Simulation summary

Compound  Space group  System  Theory  Result  measured
Ac2 Co1 Mn1 O6  C2/m, No. 12  element: Mn  PBEsol+U+V  mean U by linear response 7.41 eV; mean V to the ligands by linear response 0.92 eV; d share of the valence-band top by PBEsol+U+V 12 %  -
Al2 Mg1 Mn1 O6  R3, No. 146  -  r²SCAN+U  bulk modulus 224 GPa  -
O3 Pb1 Se1  Cc, No. 9  -  PBE  energy of formation -1.02 eV/atom  O3 Pb1 Se1 (P21/m): formation enthalpy -127.3 kcal/mol (298 K)
Ge1 I4 Zn1  Pm, No. 6  -  r²SCAN+D4  exfoliation energy 9.5 meV/Å²  -
Al2 Ge1 Tm5  Fmmm, No. 69  -  r2SCAN  energy of formation -0.52 eV/atom  -
Co1 O4 U1  Imma, No. 74  -  r²SCAN+U  largest atomic moment 2.57 μB; magnetisation 0.00 T; lead of parallel spins over the best other order -1 meV per magnetic atom  -
Cu2 Ge1 Se4 Sr1  Ama2, No. 40  -  r²SCAN+rVV10  volume 23.4 Å³/atom  -
In1 Ru2 Zr1  Fm-3m, No. 225  -  r2SCAN  density 10.10 g/cm³; energy above competing phases 25 meV/atom; cohesive energy 5.61 eV/atom; states at Fermi level 1.00 per eV per atom  -
Li4Fe5MoO10  P-1  transition: Curie  r²SCAN+U fit to orders  mean-field Curie temperature by the fit to orders 307 K; Curie-Weiss temperature by the fit to orders -6 K  -
P1 Pt1 Zr1  P-6m2, No. 187  -  r2SCAN  density 10.33 g/cm³; cohesive energy 6.14 eV/atom; states at Fermi level 0.573 per eV per atom  -
CdZnTe2  I-42d  -  r2SCAN  density 5.64 g/cm³; energy above competing phases 4 meV/atom; cohesive energy 2.33 eV/atom  -
KNa2CuO2  I4mm  -  r2SCAN  density 2.99 g/cm³; energy above competing phases -9 meV/atom  -
Hf1 Li1 O4 Ti1  Imma, No. 74  -  r2SCAN  volume 11.9 Å³/atom  -
LaNi3N  Pm-3m  -  r2SCAN  volume 13.2 Å³/atom  -
Cs2 S3 Ti1  Cmcm, No. 63  -  PBE  density 3.53 g/cm³; cohesive energy 4.06 eV/atom  -
B2 Ca1 Ru2  I4/mmm, No. 139  NM calculation  r2SCAN  energy of formation -0.42 eV/atom  -
KAgPtBr6  R3  -  r²SCAN+rVV10  density 5.48 g/cm³; cohesive energy 2.86 eV/atom  -
O3 Sb1 Sc1  P6_3mc, No. 186  -  r²SCAN+D4  volume 16.0 Å³/atom  -
Nb1 O6 Re1  P2_1/m, No. 11  -  r²SCAN+rVV10  volume 13.3 Å³/atom  -
Cl2 O2 W1  Cc, No. 9  -  r²SCAN+rVV10  energy of formation -1.81 eV/atom  Cl2 O2 W1 (phase not stated): formation enthalpy -186.5 kcal/mol, or -1.617 eV/atom (298 K)
černýite (Cu2CdSnS4)  -  -  HSE06  theoretical least direct gap 1.09 eV  band gap 1.29 eV (stannite, direct)
Cl2 Zn1  Pna2_1, No. 33  -  r2SCAN  density 2.92 g/cm³; energy above competing phases -746 meV/atom; cohesive energy 2.74 eV/atom  density 2.98 g/cm³ (δ, calculated from lattice parameters); Cl2 Zn1 (phase not stated): cohesive energy 789.14 kJ/mol (standard enthalpy of atomisation at 298 K)
Hf2BeP2  P63/mmc  -  r2SCAN  bulk modulus 156 GPa  -
Ra3Ni3O8  P-3m1  -  r²SCAN+U  theoretical band gap 0.00 eV  -